Simulation summary

At the DFT-r2SCAN level, a Zn atom (neighbours O at 1.87, 1.90, 1.96 and 2.12 Å; H at 1.79 Å; nearest metal In at 3.06 Å; 1.79 Å from the defect) at interstitial H (charge 0; as H on metal; nearest metals Zn at 1.8 Å, In at 2.1 Å, In at 2.7 Å, Ga at 3.2 Å and In at 3.5 Å) in melt-quenched amorphous InGaZnO4 (quench rate 270 K/ps) (remark: a learned potential made the glass; the structure isn't a minimum in HSE06; this form is never the stable one in HSE06) shows an integrated s spin density within the atom's PAW sphere of -0.013 electrons, a p-projected spin density integrated over the atomic PAW sphere of -0.009 electrons and a d-orbital spin population in the atom's PAW sphere of 0.098 electrons.